Relaxed structures from a DFT study of interstitial H near the interface of Al2SiO5 on GaN(0001)

They can include metastable forms and reference structures, such as a clean host or a free molecule. Learned potentials proposed many of the starting structures, and made any amorphous part.

A periodic cell (Al60Ga150H9N150O152Si30, net moment 1 μB), relaxed in HSE06:
551
Lattice="11.037 11.47 0 -11.92 11.47 0 0.5053 -0.5656 23.5528" pbc="T T T"
N 0.996 10.103 0.044
N -8.344 12.405 0.033
N 0.449 1.678 0.073
N 2.67 3.975 0.097
N -3.42 5.563 0.111
N -1.18 7.839 0.074
N -4.262 8.618 0.084
N 7.226 8.605 0.066
N -10.496 10.149 0.05
N -2.099 10.865 0.086
N 9.366 10.874 0.089
N 3.133 12.387 0.053
N 0.023 13.129 0.071
N 2.246 15.439 0.104
N -3.853 17.023 0.075
N -1.644 19.319 0.074
N 1.852 7.062 0.356
Ga -3.462 12.196 0.495
Ga 8 12.193 0.514
Ga -6.547 12.982 0.493
Ga 4.928 12.964 0.515
Ga -4.362 15.203 0.532
Ga 3.181 19.016 0.54
Ga -1.616 6.015 0.642
Ga -4.802 6.833 0.646
Ga -5.649 9.849 0.579
Ga 5.832 9.836 0.565
Ga 2.808 10.546 0.613
Ga -8.674 10.568 0.598
Ga -1.244 14.475 0.636
Ga 7.113 15.209 0.566
Ga -7.436 15.999 0.588
Ga 4.054 15.995 0.599
Ga 0.969 16.774 0.637
Ga -2.05 17.474 0.612
Ga -5.231 18.29 0.626
Ga -0.816 3.018 0.651
Ga 3.695 7.553 0.669
Ga -2.546 9.074 0.73
Ga -11.825 11.39 0.722
Ga -0.328 11.372 0.717
Ga -9.689 13.668 0.69
Ga 1.795 13.665 0.702
Ga 0.137 19.81 0.662
Ga -2.992 20.553 0.732
Ga 1.393 5.239 0.759
Ga 0.536 8.369 0.798
N -3.891 3.742 2.532
N -7.871 7.568 2.538
N -5.644 9.889 2.54
N 5.838 9.883 2.535
N -3.453 12.16 2.478
N 8.02 12.158 2.493
N -6.529 12.922 2.475
N 4.947 12.917 2.494
N -4.328 15.21 2.505
N -0.804 2.983 2.6
N -1.661 6.044 2.6
N -4.768 6.815 2.6
N 3.647 7.572 2.635
N -2.541 9.1 2.649
N -8.729 10.622 2.559
N 2.749 10.614 2.576
N -11.833 11.383 2.639
N -0.348 11.381 2.638
N -9.633 13.662 2.618
N 1.844 13.665 2.624
N -1.238 14.453 2.585
N -7.42 15.973 2.564
N 4.061 15.973 2.567
N 0.98 16.77 2.588
N -2.097 17.511 2.569
N -5.2 18.276 2.586
N 0.114 19.808 2.594
N -2.98 20.571 2.646
N 1.412 5.262 2.688
N 0.53 8.357 2.705
Ga 0.52 1.705 3.25
Ga 2.754 3.982 3.235
Ga -3.446 5.528 3.195
Ga -6.545 6.294 3.18
Ga 4.959 6.279 3.213
Ga -4.334 8.601 3.211
Ga 7.148 8.592 3.205
Ga -7.409 9.344 3.181
Ga 4.084 9.356 3.222
Ga -10.482 10.121 3.237
Ga -2.132 10.899 3.226
Ga 9.343 10.899 3.229
Ga -5.209 11.665 3.169
Ga 6.266 11.657 3.177
Ga -8.28 12.397 3.195
Ga 3.195 12.397 3.206
Ga 0.077 13.176 3.248
Ga -3.015 13.94 3.167
Ga 8.458 13.937 3.181
Ga -6.09 14.702 3.159
Ga 5.382 14.701 3.172
Ga 2.301 15.471 3.2
Ga -0.782 16.238 3.211
Ga -3.875 16.994 3.177
Ga 1.436 18.537 3.235
Ga -1.651 19.287 3.231
Ga -0.36 4.759 3.259
Ga 1.881 7.061 3.259
Ga -1.232 7.818 3.283
Ga 0.998 10.136 3.285
N -2.561 2.462 5.136
N -6.538 6.293 5.138
N -7.41 9.353 5.144
N -5.199 11.654 5.131
N 6.274 11.652 5.138
N -2.996 13.934 5.125
N -6.083 14.7 5.12
N 5.387 14.701 5.129
N -3.869 16.994 5.136
N 0.535 1.696 5.196
N 2.75 3.981 5.184
N -0.35 4.755 5.195
N -3.44 5.524 5.151
N 4.955 6.283 5.162
N 1.868 7.062 5.206
N -1.225 7.828 5.218
N -4.327 8.597 5.164
N 7.154 8.594 5.159
N 4.072 9.361 5.175
N -10.492 10.124 5.184
N 0.989 10.133 5.221
N -2.115 10.892 5.173
N 9.361 10.891 5.173
N -8.287 12.401 5.154
N 3.186 12.403 5.163
N 0.093 13.168 5.195
N 2.298 15.461 5.158
N -0.777 16.231 5.157
N 1.426 18.536 5.18
N -1.653 19.3 5.177
Ga 0.092 -0.09 5.826
Ga 2.31 2.201 5.814
Ga -0.798 2.969 5.795
Ga -3.887 3.735 5.769
Ga 4.517 4.503 5.786
Ga 1.429 5.267 5.799
Ga -1.675 6.033 5.796
Ga -4.777 6.802 5.769
Ga 6.717 6.8 5.773
Ga -7.838 7.572 5.798
Ga 3.646 7.568 5.802
Ga 0.553 8.344 5.836
Ga -2.563 9.106 5.806
Ga 8.923 9.099 5.791
Ga -5.654 9.87 5.788
Ga 5.833 9.868 5.8
Ga -8.724 10.62 5.816
Ga 2.757 10.627 5.842
Ga -0.352 11.388 5.84
Ga -3.437 12.163 5.79
Ga 8.037 12.159 5.793
Ga -6.526 12.926 5.773
Ga 4.947 12.926 5.78
Ga 1.866 13.682 5.811
Ga -1.235 14.451 5.783
Ga -4.319 15.208 5.759
Ga 4.065 15.982 5.772
Ga 0.989 16.744 5.791
Ga -2.101 17.508 5.772
Ga 0.113 19.815 5.822
N -0.785 2.967 7.741
N -3.882 3.73 7.721
N 4.509 4.506 7.734
N 1.432 5.269 7.744
N -1.656 6.034 7.732
N -4.778 6.798 7.719
N 6.713 6.799 7.721
N -7.833 7.57 7.744
N 3.649 7.562 7.745
N 8.93 9.093 7.744
N -5.656 9.87 7.744
N 5.829 9.868 7.75
N -3.419 12.159 7.742
N 8.051 12.156 7.74
N -6.53 12.931 7.721
N 4.937 12.932 7.726
N -1.222 14.45 7.734
N -4.312 15.205 7.712
N 4.061 15.983 7.723
N 0.996 16.749 7.738
N -2.085 17.511 7.714
N 0.086 -0.097 7.79
N 2.306 2.197 7.778
N 0.566 8.358 7.787
N -2.553 9.098 7.756
N -8.728 10.618 7.779
N 2.751 10.616 7.8
N -0.354 11.379 7.801
N 1.863 13.676 7.781
N 0.128 19.832 7.774
Ga -0.331 4.752 8.348
Ga -3.436 5.53 8.307
Ga -5.198 11.664 8.338
Ga 6.272 11.667 8.343
Ga -0.765 16.233 8.35
Ga -3.862 17.003 8.303
Ga 0.525 1.692 8.388
Ga -2.547 2.47 8.37
Ga 2.752 3.999 8.379
Ga -6.538 6.282 8.396
Ga 4.952 6.282 8.391
Ga 1.891 7.053 8.377
Ga -1.208 7.821 8.357
Ga -4.328 8.579 8.357
Ga 7.158 8.581 8.363
Ga -7.413 9.333 8.431
Ga 4.074 9.323 8.428
Ga -2.127 10.868 8.425
Ga 9.346 10.867 8.415
Ga -8.271 12.394 8.399
Ga 3.199 12.395 8.412
Ga 0.082 13.171 8.391
Ga -2.98 13.947 8.37
Ga -6.085 14.716 8.354
Ga 5.376 14.717 8.359
Ga 2.312 15.478 8.386
Ga 1.447 18.532 8.382
Ga -1.643 19.297 8.355
Ga -10.485 10.142 8.461
Ga 0.99 10.139 8.468
N -3.413 5.54 10.231
N -3.835 17.016 10.227
N -2.53 2.485 10.327
N 2.74 3.997 10.344
N -0.319 4.741 10.295
N 4.951 6.257 10.345
N 1.899 7.042 10.306
N -1.171 7.8 10.29
N -4.336 8.562 10.295
N 7.146 8.568 10.302
N -5.191 11.688 10.263
N 6.265 11.697 10.262
N -2.962 13.961 10.332
N -6.084 14.733 10.298
N 5.368 14.733 10.305
N -0.745 16.229 10.299
N 1.458 18.531 10.313
N -1.604 19.288 10.291
N 0.514 1.688 10.351
N -6.543 6.259 10.354
N -7.413 9.311 10.393
N 4.076 9.286 10.38
N -2.156 10.85 10.405
N 9.306 10.857 10.392
N -8.259 12.395 10.364
N 3.197 12.384 10.38
N 0.066 13.166 10.354
N 2.302 15.479 10.353
N -10.49 10.182 10.471
N 0.981 10.167 10.479
Ga -3.884 3.783 10.843
Ga -1.652 6.027 10.835
Ga -2.08 17.515 10.841
Ga 2.3 2.198 10.871
Ga 1.423 5.288 10.927
Ga -4.764 6.773 10.882
Ga 6.729 6.774 10.881
Ga 0.583 8.314 10.913
Ga -5.628 9.88 10.886
Ga 5.846 9.884 10.899
Ga -3.461 12.181 10.949
Ga -6.489 12.936 10.917
Ga 4.961 12.935 10.937
Ga 1.85 13.679 10.877
Ga -4.307 15.268 10.857
Ga 0.998 16.778 10.944
Ga 0.147 19.805 10.933
Ga -0.777 2.991 10.962
Ga 4.507 4.503 10.994
Ga -2.565 9.007 10.989
Ga 8.914 9.018 10.994
Ga -0.421 11.408 11.041
Ga 11.043 11.401 11.024
Ga 7.992 12.182 10.954
Ga -1.211 14.483 10.972
Ga 4.059 15.977 11.042
Ga -7.84 7.525 11.103
Ga 3.639 7.505 11.097
Ga -8.661 10.617 11.116
Ga 2.818 10.584 11.098
H -2.455 8.615 12.468
H -2.884 20.115 12.475
O -5.476 10.3 12.607
O 6.025 10.383 12.599
O 2.281 2.04 12.74
O -3.922 3.817 12.687
O -1.704 5.636 12.674
O -4.648 6.395 12.668
O 0.967 8.16 12.713
O 1.792 13.588 12.734
O -4.307 15.301 12.71
O -2.107 17.157 12.685
O -5.047 17.875 12.665
O 0.559 19.734 12.732
O 4.195 4.136 12.846
O 1.141 5.423 12.82
O -3.534 12.534 12.819
O 7.904 12.565 12.817
O -6.398 13.272 12.783
O 5.007 13.292 12.795
O 0.761 16.959 12.841
O -0.391 0.357 12.869
O -0.36 3.12 12.869
O 3.556 7.003 12.865
O 3.312 10.413 12.859
O -8.193 10.669 12.901
O -0.804 11.853 12.898
O -0.802 14.651 12.874
O 3.718 15.64 12.917
O 3.141 18.574 12.886
Al -4.746 13.725 13.406
Al 6.664 13.727 13.418
Al 0.637 1.735 13.489
Al -0.37 4.792 13.463
Al -3.302 5.411 13.477
Al 0.185 13.272 13.508
Al -7.993 13.704 13.533
Al -0.757 16.33 13.473
Al -3.693 16.919 13.508
Al 3.418 13.71 13.598
Al 2.135 6.585 13.739
Al 1.743 18.132 13.79
Al -2.381 11.63 13.87
Al 9.072 11.667 13.857
O -3.303 10.065 13.974
O 8.163 10.102 13.979
Si 0.576 8.782 14.145
Si -4.987 10.044 14.076
Si 6.479 10.097 14.079
Si 0.155 20.33 14.176
Al -5.115 7.023 14.277
Al 6.383 7.069 14.258
Si 2.884 10.78 14.348
Si 4.32 4.76 14.367
O 1.364 10.151 14.43
Si -8.587 10.878 14.431
O -0.958 8.838 14.455
O -10.087 10.221 14.504
Si 3.841 16.225 14.452
O -1.387 20.376 14.452
O -3.338 7.018 14.591
O -5.504 8.63 14.631
O 5.953 8.669 14.578
O 2.985 12.349 14.599
O -3.768 18.535 14.591
O 5.54 5.651 14.795
Al -2.619 8.605 14.819
Al 8.873 8.655 14.822
O -8.356 12.461 14.769
O 5.127 17.055 14.843
O -2.764 4.471 14.857
O -3.122 16.012 14.907
O 2.89 5.321 14.987
O 1.172 7.484 15.017
O -7.647 14.706 15.037
O 0.762 19.037 15.046
O 0.85 1.589 15.131
O -4.628 13.828 15.079
O 6.644 13.882 15.089
O 3.635 14.714 15.133
O 2.526 16.992 15.105
O -0.34 5.21 15.239
O -5.366 11.146 15.155
O 6.078 11.195 15.161
O 0.349 13.239 15.182
O -0.681 16.783 15.228
O 9.24 12.269 15.423
O -2.128 12.147 15.466
O -7.87 10.32 15.849
O 3.592 10.299 15.804
Si -1.776 4.742 16.025
Si -2.08 16.296 16.032
Al 0.101 6.7 16.353
O -2.831 9.206 16.394
O 8.613 9.25 16.387
Al -0.311 18.306 16.404
Al 0.641 12.318 16.548
Al -7.969 13.644 16.491
Al -6.207 11 16.648
Al 5.202 11.099 16.639
Si -5.084 13.887 16.565
Si 6.234 13.911 16.59
Al 1.212 1.147 16.706
Al 2.541 4.669 16.741
O 0.771 10.604 16.839
O -6.392 12.888 16.809
O 4.861 13.004 16.84
Al 3.191 13.911 16.768
O -1.513 3.378 16.893
O -1.734 14.956 16.89
O -2.131 17.672 16.944
O 1.433 3.307 16.987
O -1.806 6.091 16.961
O -10.624 10.81 16.984
Al -2.364 12.649 17.041
Al 9.007 12.727 17.008
O 1.36 15.005 17.002
Al 2.347 16.558 16.981
O 1.551 6.066 17.168
O -5.358 15.32 17.178
O -0.232 8.102 17.334
Al 2.691 10.665 17.337
O -9.043 12.539 17.337
O 2.261 12.47 17.281
O 6.191 15.356 17.253
O -0.69 19.774 17.27
O 4.13 6.834 17.441
Al -8.77 10.712 17.408
O 1.023 17.703 17.415
O 3.908 3.762 17.531
O -4.007 13.111 17.568
O 7.314 13.055 17.55
O -4.784 6.793 17.738
Al -0.181 14.734 17.727
O 3.592 15.399 17.742
O 3.442 18.112 17.714
Al -0.028 3.236 17.85
O 6.84 6.796 17.768
Si -3.285 9.647 17.819
Si 8.158 9.69 17.812
O -4.887 10.104 17.772
O 6.55 10.124 17.755
O -0.248 1.411 17.947
Si 0.46 9.393 17.894
O -0.61 12.849 17.876
Si -0.003 21.017 17.932
Al 2.563 7.302 18.013
O 2.097 9.038 18.017
Al -3.066 6.713 18.229
O -9.425 9.115 18.174
O -7.196 10.794 18.203
O 4.233 10.807 18.191
O -2.48 11.122 18.224
O 8.925 11.183 18.209
Al -3.386 18.24 18.242
Si -6.164 6.911 18.541
Si 5.401 6.943 18.457
Al -6.482 15.524 18.492
Al 1.962 18.848 18.452
Al 5.133 15.569 18.612
O -2.987 8.41 18.808
O 8.537 8.478 18.815
Al -5.994 10.065 19.233
O -0.145 10.144 19.16
Al 5.458 10.068 19.217
O -0.536 15.52 19.244
O -0.681 21.67 19.211
O -0.272 4.154 19.27
O -2.74 5.339 19.332
O -6.491 8.318 19.294
O 5.082 8.31 19.32
Al -1.096 11.557 19.265
Al 10.289 11.607 19.269
O -2.981 16.81 19.261
O 5.302 5.573 19.423
Al -4.392 13.242 19.413
Al 7.055 13.193 19.406
O -2.388 2.582 19.527
O -2.755 14.038 19.53
O 2.131 6.799 19.554
O -5.776 14.297 19.593
O 4.939 17.071 19.565
O 5.721 14.285 19.662
Si -2.11 15.566 19.689
Si -1.825 4.133 19.779
O 6.647 11.528 19.967
O -4.802 11.562 19.969
O 1.624 18.454 20.052
O -0.827 0.905 20.914
O -1.217 12.35 20.889
Si 2.424 6.414 21.029
O -6.13 10.043 21.086
O 5.309 10.048 21.103
O 1.37 2.609 21.339
O 2.27 4.781 21.253
O 0.104 5.999 21.318
O 2.888 8.974 21.277
O -10.206 11.119 21.322
O 1.297 11.063 21.336
O -4.3 13.479 21.337
O 0.984 14.025 21.332
O -1.789 15.305 21.325
O 1.884 16.196 21.313
O -2.533 18.779 21.323
O -1.448 3.815 21.384
O 4.018 6.662 21.422
O -2.139 7.346 21.364
O -5.155 7.507 21.384
O 6.342 7.479 21.382
O 0.198 8.642 21.442
O -8.56 9.078 21.372
O 8.001 9.84 21.362
O -3.458 9.859 21.357
O 7.162 13.401 21.378
O 4.146 14.047 21.446
O -7.357 14.172 21.404
Al -5.835 5.882 21.53
Al 5.635 5.878 21.504
Al 4.597 8.428 21.502
Al -6.887 8.452 21.542
Si -4.729 10.819 21.488
Si 6.726 10.798 21.495
Al -2.495 13.624 21.505
Si -5.722 14.438 21.493
Si 5.765 14.39 21.544
O 6.209 15.936 21.522
O -5.25 15.973 21.461
O -0.13 17.514 21.489
Si 1.947 17.83 21.498
O 3.585 18.162 21.515
O -0.215 20.129 21.471
Al -2.095 2.128 21.555
Al 0.408 4.274 21.582
Al 0.029 15.699 21.568
Al 7.917 8.127 21.724
Al -3.59 8.155 21.748
Al 0.803 1.017 21.771
Al 2.998 3.277 21.8
Si 1.508 9.539 21.813
Si -9.972 9.612 21.828
Al 0.399 12.445 21.77
Al 2.601 14.675 21.815
Si -0.632 7.309 21.855
Si -1.045 18.795 21.874
H -2.938 5.01 22.646
H -1.586 10.215 22.623
H 9.874 10.232 22.625
H -7.897 11.837 22.568
H 3.59 11.824 22.588
H -3.38 16.477 22.61
H 2.213 6.615 22.874
N -4.75 11.144 23.259
N 6.72 11.125 23.271
N -2.465 13.4 23.409
N -5.632 14.182 23.407
N 5.854 14.164 23.446
N 1.862 17.999 23.38
N -2.038 1.929 23.451
N 0.207 4.196 23.539
N -6.019 5.724 23.548
N 5.458 5.727 23.535
N 4.609 8.726 23.497
N -6.863 8.753 23.506
N -0.229 15.643 23.518
